Computed values

According to SevenNet-l3i5 (machine-learned potential), tetragonal barium iridium rhodium boride (BaIrRhB2) (I-4m2, tetragonal) has a formation enthalpy of -0.50 eV atom⁻¹.

At the DD-r2SCANH level, N substituting for O (N(O)) (site 3 of 3) in orthorhombic SiO2 (Ama2, orthorhombic) (site fraction 1/24) shows a theoretical E_LUMO − E_HOMO of 6.859 eV, a net spin magnetisation per cell of 1 Bohr magnetons and a largest single-site spin moment (m_max) of 0.642 Bohr magnetons.

At the HSE06+D3(BJ) level, monoclinic In2Se3S2 (Cm, monoclinic) (remark: doubtful: it includes the strain energy of another functional's geometry) shows a mixing enthalpy with respect to C2/m In2Se5 and C2/m In2S5 of 34.74 meV per atom.

According to DFT (PBEsol), tetragonal Ti-Co-Al compound Ti3Co5Al2 (P4/mmm, tetragonal) has a volume of 12.2 Å3/atom.

At the SCAN+rVV10 level, In substituting for Si (In(Si)) (next to 4 Nb, 9 Si and 1 Ti) in orthorhombic titanium niobium silicide (TiNb2Si6) (C222, orthorhombic) (site fraction 1/24) (remark: doubtful: it includes the strain energy of another functional's geometry) shows a substitutional energy of 1.67 eV.

At the hybrid DFT (HSE06) level, the (110) surface of Rb2TaF2Br4 (C2/m) (11.9 Å film) shows a density of electronic states g(E) within roughly 0.2 eV on either side of the Fermi level of 0.497 states/eV per atom.

At the r2SCAN-L level, neutral antisite P on the Pt sublattice (P(Pt)) in tetragonal barium platinum phosphide (BaPt2P2) (I4/mmm, tetragonal) (25 atoms/cell) shows a density of electronic states g(E) within roughly 0.4 eV on either side of the Fermi level of 0.356 states/eV per atom.

At the HISS level, a (110)-oriented surface of cubic Sc-Zn-Ga compound Sc2ZnGa (Fm-3m, cubic) (7.0 Å thick film) (remark: doubtful: it includes the strain energy of another functional's geometry) shows an E_surf of 1.42 J m-2.

At the r2SCAN+D3(BJ) level, a nanosheet of monoclinic Hf2SSe3 (P2/m, monoclinic) (1 ML) shows a valence band maximum below the vacuum level of 6.02 eV.

According to hybrid DFT (HSE06), a (11-20)-oriented surface of trigonal Co-Ag-Cu compound Co3AgCu2 (P3m1, trigonal) (6.4 Å thick film) (remark: doubtful: it includes the strain energy of another functional's geometry) has an E_surf of 1.13 J m-2.

At the hybrid DFT (HSE06) level, Nb substituting for vanadium (Nb(V)) in zircon-type ScVO4 (I41/amd, tetragonal) (site fraction 1/6) (remark: doubtful: it includes the strain energy of another functional's geometry) shows a substitutional energy of -0.13 eV.

At the hybrid DFT (HSE06) level, a (11-20)-oriented surface of hexagonal Sc2TeSe (P-6m2, hexagonal) (3.9 Å thick film) (remark: doubtful: it includes the strain energy of another functional's geometry) shows an E_surf of 0.45 J m-2.

At the r2SCAN+rVV10 level, a neutral Zn vacancy (V(Zn)) in orthorhombic scandium zinc chromium oxide (ScZnCrO4) (Imma, orthorhombic) (28 atoms/cell) (remark: doubtful: the cells may be in different spin or electronic states, so their differences needn't come from the stated change) shows a largest single-site spin moment (m_max) of 2.465 Bohr magnetons.

According to DFT (PBEsol), orthorhombic Zr-Pt-Pd compound Zr2PtPd (Pmn21, orthorhombic) has a θD from the mean sound velocity of 255.9 K.

At the hybrid DFT (HSE06) level, Ge substituting for Ga (site 1 of 3) in Ga3AlP2Sb2 (R3m) (1 in 12) shows a density of electronic states g(E) within roughly 0.4 eV on either side of the Fermi level of 0.077 states/eV per atom.

According to DFT (r2SCAN), the (001) surface of TiTaB3 (Cmcm) (9.2 Å film) has an E_surf of 3.83 J m-2.

At the DFT (PBEsol) level, a neutral Rh vacancy (V(Rh)) in tetragonal Rh-Pt compound Rh2Pt3 (I4/mmm, tetragonal) (45-atom supercell, Rh-rich conditions) shows a defect formation energy of 1.14 eV.

At the DFT (PBEsol) level, a (010)-oriented surface of tetragonal cesium silver chloride (Cs2AgCl7) (I4/mmm, tetragonal) (7.6 Å thick film) shows a theoretical electronic band gap of 1.09 eV.

At the PET-OMAD-S (machine-learned potential) level, orthorhombic Sc4AsS3 (Cmmm, orthorhombic) shows a volume of 17.7 Å3/atom.

At the r2SCAN+D3(BJ) level, a neutral Mo vacancy (V(Mo)) (site 1 of 3) in orthorhombic NbMo3S4Se4 (Pmm2, orthorhombic) (24 atoms/cell) shows an average outward displacement of the defect's nearest neighbors of -0.018 Å and a maximum host-atom displacement of 0.143 Å.

At the revTPSS level, a (010)-oriented surface of orthorhombic yttrium niobium iridium antimonide (YNbIr2Sb2) (Pmn21, orthorhombic) (9.0 Å thick film) (remark: doubtful: it includes the strain energy of another functional's geometry) shows an E_surf of 1.44 J m-2.

At the DFT (r2SCAN) level, a neutral P vacancy (site 2 of 4) in Ga7P4As2Sb (Cm) (42-atom cell) shows an average outward displacement of the defect's nearest neighbors of -0.558 Å and a maximum host-atom displacement of 2.314 Å.

At the r2SCAN+rVV10 level, a (110)-oriented surface of tetragonal Al2GeSe (I-42d, tetragonal) (10.1 Å thick film) shows a CBM depth below vacuum of 4.45 eV.

According to r2SCAN+D3(BJ), a (010)-oriented surface of orthorhombic Cd2HgS2Se (Imm2, orthorhombic) (6.3 Å thick film) has a valence band maximum below the vacuum level of 5.74 eV.